Simulation summary

With HSE06 hybrid DFT, we obtain for an O vacancy with added F near the interface of monoclinic HfO2(001) on amorphous SiO2 (0.2 Å into the monoclinic HfO2 from interface 1) (remark: one site in one model; shallow levels aren't counted; the defect moves or rebonds away from this site; includes a wider rearrangement of the stack; its depth differs with its charge) a q$_{stable}$ at E$_F$ = E$_{VBM}$ of monoclinic HfO$_2$ of 1 e and a stable q for E$_F$ = CBM of monoclinic HfO$_2$ of -1 e.
With rev-vdW-DF2, we obtain for the reaction Ni(acac)* → Ni* + acac* on Al-terminated NiAl(100) (acac: acetylacetonate) (remark: this method missed its lab check; the saddle is mainly another motion than the bond's breaking) a forward barrier E$_a$,fwd, referenced to the adsorbed reactant of 0.23 eV.
With binary-encounter-Bethe (BEB) theory on G0W0 levels//ωB97X-D3(BJ), we obtain for gaseous Si(iPr)Cl2 (name: dichloro(isopropyl)silicon) (remark: not checked against measurements) an incident electron energy at maximum ionization cross section of 68 eV.
Calculations on diffusion of the interstitial N along the coincidence interface of Al3Sc(111) with Ta-terminated WC-type TaN(0001) (domain-matched at 1:4 surface unit cells, 0° twist, TaN carrying strains of -1.6% and -1.6%) with r2SCAN meta-GGA (remark: this method missed its lab check; an idealized interface) yield a segregation energy relative to the same defect in bulk Al$_3$Sc (negative = favourable) of -0.40 eV.
With PBEsol ΔSCF on r2SCAN+rVV10 geometries, we obtain for a surface Si atom (bonded to F and 3 Si, and to N of the adsorbate; 1.2 Å below the adsorbate-free surface's top heavy atom) beside intact adsorbed ZrCp(NMe2)3 on Si(100)-(2×1), with one F on each dimer atom (coverage 0.85 per nm²) (remark: its lab check passed, but had no case like this; at best metastable, as a reacted form is lower) a binding energy E$_b$ of the silicon 2p3/2 level with respect to the vacuum level of the surface without adsorbates (calibrated to one measured line) of 106.72 eV and a Si 2p3/2 chemical shift referenced to the substrate's own Si 2p3/2 line of 1.09 eV.
Calculations on a chromium atom occupying a boron lattice site in c-boron arsenide (spin magnetic moments of 2 and 3 μB in charge states +1 and 0, respectively) with r2SCAN meta-GGA (remark: may be a broken-symmetry spin state) yield a configuration-coordinate difference ΔQ between the q = +1 and q = 0 equilibrium geometries of 2.56 amu^½ Å and a largest single-atom relaxation between charge states +1 and 0 of 0.19 Å.
With GGA-PBEsol, we obtain for O diffusion along the (21-31) twin boundary in hcp Ru (remark: the same calculation in r2SCAN missed its lab check) a segregation energy referenced to the solute's lowest-energy site in bulk Ru (negative values favor segregation) of -2.21 eV.
Calculations on dicobalt hexacarbonyl tert-butylacetylene adsorbed on fluorinated rutile SnO2(110), with 4.7 terminal F and 4.7 bridging F per nm² (coverage 0.78 per nm², intact) with r2SCAN+rVV10 (remark: the gap nearly closes, so it's sensitive to the cell and method) yield a shortest adsorbate-surface H(ads)···Sn(surf) contact (non-bonded) of 3.08 Å, a maximum change in Co–C bond length upon adsorption of 0.189 Å, a largest Co-Co bond length change, adsorbed minus free molecule of -0.082 Å and a largest C-C bond length change, adsorbed minus free molecule of -0.027 Å.
Calculations on the reaction Ti(OiPr)4 → Ti(OiPr)3* + OiPr* (dissociative adsorption) on bare monoclinic-phase ZrO$_2$(-111) (cell area 1.33 nm²) with r2SCAN+rVV10 (remark: the saddle covers only a later part of the step) yield a ΔZPE (adsorbed reactants → transition state) of -0.03 eV and a change in zero-point energy from the separated reactants to the transition state of -0.01 eV.
With PBE0-D3(BJ)/SMD//B3LYP-D4, we obtain for the reaction of Si(OH)3-NHSi(OH)3 (cluster model of silicon nitride) with HO2⁻ in water that cleaves the Si-N bond of the cluster while leaving the O-O bond of HO2⁻ intact (associative pathway, 3 additional explicit waters, etchant concentration 1 mol/L) (remark: this method missed its lab check) a Gibbs energy change ΔG for forming the prereaction complex from the separated reactants at 25 °C of -22.5 kJ mol⁻¹, a ΔG‡(TS1) vs. separated reactants (Si–O formation, 25 °C) of 22.0 kJ mol⁻¹, a Gibbs energy change from the separated reactants to the first intermediate (adduct) at 25 °C of 5.0 kJ mol⁻¹, a ΔG(separated reactants → TS2) at 25 °C (H transfer) of 25.2 kJ mol⁻¹, a G$_{rel}$ of intermediate 2 (adduct, 25 °C, reference: reactants at infinite separation) of -1.0 kJ mol⁻¹ and a ΔG‡ for Si-N bond cleavage via TS3 measured from the separated reactants at 25 °C of 8.1 kJ mol⁻¹.
Calculations on the band of the antisymmetric Hf-Cl stretch of Cl bonded to Hf (mixed with the torsion of OH bonded to Si; one mode per cell) at the reacting site before the step O-HfCl3* + H2 → O-HfHCl2* + HCl (earlier: HfCl4 binds at O-H and loses Cl as HCl) on hydroxylated (101) face of α-cristobalite SiO$_2$ with 4.9 OH nm⁻² present as single silanols (1.6 nm² surface cell) with HSE06-D3(BJ) yield a d$_{avg}$ of the bonds involved in the stretching mode of 2.360 Å.
With r2SCAN with semicore states, we obtain for an O atom (bonded to 2 In and 1 Ga at 1.81 to 2.24 Å) in amorphous In-Ga-Zn oxide (In:Ga:Zn = 5:1:3) (defect-free, quenched sample 5) (remark: such values missed their lab check; a learned potential made the glass; the sign means little, as η is near 1) a ¹⁷O NMR quadrupolar coupling parameter C_Q of -2.70 MHz.
Calculations on the reaction Al(CH3)2F* → Al(CH3)2* + F* on Pt(111) with optB88-vdW//rev-vdW-DF2 (remark: the same calculation in rev-vdW-DF2 missed its lab check; a bond is so stretched that an adsorbate may be little more than its pieces; the barrier may be far too high, as the path may not begin at the reactant's lowest pose; a reactant or product has no intact minimum) yield a forward barrier E$_a$,fwd, referenced to the adsorbed reactant of 1.63 eV.
With LAK on r2SCAN geometries, we obtain for an O atom (bonded to 2 Ga and 1 Zn; 2.71 Å from the defect) at an O vacancy holding one H (charge -1; as H on metal; the missing O was bonded to 1 Ga and 3 Zn; nearest metals Zn at 1.7 Å, Zn at 1.9 Å, Ga at 2.2 Å, Zn at 2.6 Å and Ga at 3.2 Å) in a-GaZnO (Ga:Zn = 1:1) (remark: such values missed their lab check; a learned potential made the glass; metals trap two of the electrons) a ¹⁷O NMR quadrupolar coupling parameter C_Q of 4.93 MHz.
With rev-vdW-DF2, we obtain for C absorbed interstitially just beneath the Ti$_5$Si$_3$(0001) surface with Si/Ti termination (most stable subsurface site within 2.15 Å of the surface, 2.1 C per nm²) (remark: this method missed its lab check on pure metals) an absorption energy (C referenced to gas-phase CH$_4$ − 2 H$_2$, negative = exothermic) of -1.46 eV and a relative energy vs. surface C of -2.29 eV.
Calculations on diffusion of the pair of substitutional Si and a vacancy on Al sites along the Σ5 (310)[001] symmetric tilt grain boundary in CsCl-type RhAl with r2SCAN meta-GGA (remark: not checked against measurements) yield a segregation energy relative to the same defect in bulk RhAl (negative = favourable) of -0.67 eV.
With PBEsol on r2SCAN geometries, we obtain for the recoil ejection of O from the surface of O/Al(111) at a coverage of 3.6 atoms/nm² (PKA: outermost O with 3 O–Al bonds to the surface, direction: outward normal, cell: 0.83 nm², temperature: 0 K) (remark: the same calculation in r2SCAN missed its lab check on differences between elements' cohesive energies) a neutral O removal energy at frozen geometry of 8.23 eV.
With r2SCAN+rVV10, we obtain for a cluster of 2 Mg atoms on the bare InP(110) surface (lowest-lying isomer found, unreacted with the support) (remark: this method missed its lab check; the flat form isn't level) an energy per atom above the bulk-metal reference of 0.24 eV and a binding energy per atom relative to free atoms (positive = bound) of 1.57 eV.
Calculations on the reaction O3* → O2* + O* on Rh(111) precovered with 1.3 (Cp) per nm² (1.57 nm² cell) with RPBE//rev-vdW-DF2 (remark: no saddle, as the path falls straight to the products; a reactant or product has no intact minimum) yield an E$_{max}$(proposed path) − E(separately adsorbed products) of 2.20 eV and a highest energy on the proposed pathway, relative to the vapor-phase reactant of -1.99 eV.
Calculations on an O atom (of a hydroxyl; neighbours Zn at 2.01 Å (which has 4 O), Zn at 2.01 Å (4 O), Zn at 2.04 Å (4 O); H at 0.977 Å; 0.98 Å from the defect) at interstitial H (charge +1; as a hydroxyl; nearest metals Zn at 2.4 Å, Zn at 2.5 Å, Zn at 2.6 Å, Zn at 2.6 Å and Ga at 2.8 Å) in a-GaZnO (Ga:Zn = 1:5) (broadened by 1 eV, energy scale aligned to the experimental peak of ZnO) with r2SCAN with a full core hole (remark: such values missed their lab check; a learned potential made the glass) yield a X-ray absorption onset E$_{onset}$ at the O K edge (0.25 Mb criterion) of 533.97 eV, a centroid energy of the O K-edge absorption spectrum between 528 and 548 eV of 539.47 eV and a position of the only O K-edge absorption peak of 538.7 eV.
With harmonic transition-state theory on rev-vdW-DF2, we obtain for the reaction CH2CHCH(CH2)O* → CH2CHCHCH2* + O* on Ir(100) (remark: this method missed its lab check on barriers) a log₁₀ of the forward rate constant k$_f$ (s⁻¹) at 200 °C of 7.1, a log₁₀ of the forward rate constant k$_f$ (s⁻¹) at 300 °C of 8.3, a log₁₀ of the forward rate constant k$_f$ (s⁻¹) at 400 °C of 9.1 and a log₁₀(k_−1/s⁻¹), reverse step, per site with θ = 1 for each reacting adsorbate, T = 300 °C of 1.8.
Calculations on a magnesium atom occupying an aluminum lattice site neighboring the oxygen vacancy in θ-aluminum oxide (charge 0, spin 1/2, on the O site with 3 Al at a mean 1.83 Å and the Al site with 6 O at a mean 1.93 Å, about C1 symmetry, nucleus: Al with 3 O at 1.74 to 1.78 Å, with the most spin) with DD-PBE0 on HSE06 geometries (remark: this charge is never the stable one) yield a ²⁷Al C$_Q$ of 8.53 MHz and an integrated spin magnetization in the atom's Voronoi volume of 0.460 electrons.
Calculations on Pd on Cd's site in zinc-blende CdTe [F-43m] (net spin 2 μB at charge 0 and 1 μB at charge -1) with HSE06 hybrid DFT (remark: from an extrapolated curve; such barriers missed their lab check, and real ones can be far lower) yield a classical activation energy for electron capture at charge 0, from the CC diagram of 0.40 eV and a classical hole-capture energy barrier from the crossing of the configuration-coordinate curves, initial charge -1 of 0.44 eV.
Calculations on a regular Ge-O bond near the interface of GeO2 on Ge(001) (1.4 Å into the amorphous GeO2 from interface 1, total charge 0, reaction: among the atoms of Ge-O + H2O, a step that breaks Ge-O and O-H and forms Ge-O and O-H) with r2SCAN meta-GGA (remark: one path at one site in one model; a more direct path may be much lower; more than one step, with one saddle converged; not checked against measurements) yield a forward energy barrier of 0.67 eV and an energy of the transition state relative to the final state of 0.41 eV.
Calculations on a bismuth atom occupying a lanthanum lattice site in A-type lanthana (spin magnetic moments of 1 and 0 μB in charge states -1 and -2, respectively) with DD-r2SCAN (remark: one charge is never the lowest (negative U); the same atoms are lower as another defect; such barriers missed their lab check, and real ones can be far lower) yield a classical activation energy for electron capture at charge -1, from the CC diagram of 0.08 eV and an electron capture barrier from Marcus theory (initial charge state -1) of 0.08 eV.
Calculations on the recoil ejection of HfF2 from the surface of rearranged form of bare monoclinic HfO2(001), then modified (O replaced by 2 F: 2.8 per nm²) (kick along the outward normal to the group HfF2 as a whole with ligands that it shared with its neighbours, which has 4 Hf-O and 2 F-Hf bonds to the surface and whose Hf lies 1.21 Å below the highest atom, 1.06 nm² cell at 0 K, one trajectory after a recoil of 21.6 eV, the departing fragment being the kicked atoms with any ligands that hung on them, less any that have broken away) with r2SCAN molecular dynamics yield an elevation gain of the departing fragment at 13.4 fs of 0.57 Å, an elevation gain of the departing fragment at 24.27 fs of 1.01 Å, an elevation gain of the departing fragment at 38.31 fs of 1.51 Å, an elevation gain of the departing fragment at 55.64 fs of 2.07 Å, an elevation gain of the departing fragment at 73.23 fs of 2.56 Å and an elevation gain of the departing fragment at 92.89 fs of 3.05 Å.
With r2SCAN+rVV10 on rescaled r2SCAN geometries, we obtain for the chlorine interstitial in molybdenum disilicide [I4/mmm, tetragonal] (at 1 bar Cl$_2$, assuming no compound formation) (remark: not checked against measurements) a log10 of the equilibrium concentration of dissolved Cl in atoms per host atom at 100 °C of -114.9, a log10 of the equilibrium concentration of dissolved Cl in atoms per host atom at 400 °C of -65.6 and a log10 of the equilibrium concentration of dissolved Cl in atoms per host atom at 800 °C of -42.6.
Calculations on a Ti atom (bonded to 5 N at 1.96 to 2.19 Å and 1 Cl at 2.49 Å; bonded to the added Cl; 2.4 Å into the electrode from the electrode's outer plane) at Cl on N's site (in the electrode's outer plane) in a stack of TiN(001)/m-ZrO$_2$(010)/TiN(001) stack with 5.5 extra O atoms per nm² with r2SCAN ΔSCF (remark: atoms' shifts narrowly missed their lab check; one small model of the interface) yield a Ti 2p BE shift vs. the same atom without the defect of -0.26 eV.
With HSE06 hybrid DFT, we obtain for a manganese atom occupying a titanium lattice site in anatase titanium dioxide [I4$_1$/amd, tetragonal] (spin magnetic moments of 2 and 3 μB in charge states +1 and 0, respectively) (remark: the same atoms are lower as another defect; the spin is unsure; may be a broken-symmetry spin state; from an extrapolated curve; such barriers missed their lab check, and real ones can be far lower) an electron capture barrier from Marcus theory (initial charge state +1) of 0.57 eV.
Calculations on a surface Si atom (bonded to 3 N, and to Cl of the adsorbate; 0.3 Å below the adsorbate-free surface's top heavy atom; one of 2 alike) beside intact adsorbed SiHCl3 on clean β-Si$_3$N$_4$(0001) surface (coverage 0.67 × 10¹⁴ cm⁻²) with r2SCAN on r2SCAN+rVV10 geometries (remark: the surface is metastable, as it has a lower form; at best metastable, as a reacted form is lower) yield a Bader atomic charge q(Si) in the electronic ground state of 2.99 e, a Bader atomic charge q(Si) in the core-hole final state, hole charge counted of 2.80 e and a max–min spread in initial-state Si 2p3/2 chemical shifts among like atoms of 0.23 eV.
Calculations on a nitrogen atom occupying a tellurium lattice site in zinc telluride [F-43m, cubic] (charge -1, Td symmetry, atom: the defect's N, with 4 Zn as neighbours) with r2SCAN meta-GGA yield a highest single-atom vibrational wavenumber with all other atoms frozen of 490 1/cm, a second-highest vibrational wavenumber from the single-atom partial Hessian (all other atoms frozen) of 490 1/cm and a lowest principal Einstein frequency of the atom with the rest of the lattice held fixed of 489 1/cm.
With rev-vdW-DF2, we obtain for TiF$_4$ on Al-terminated Al$_3$Ti(110) with 15.0 F atoms per nm² preadsorbed (supercell area of 1.4 nm²) (remark: this method missed its lab check on clean surfaces; the surface itself rearranges; an adsorbed state may be short-lived; the layer has a lower arrangement that the search missed; may include a further rebuilding of the surface; it binds differently on the clean surface) an E$_{ads}$ − E$_{ads}$(clean surface), positive if weaker of 2.01 eV.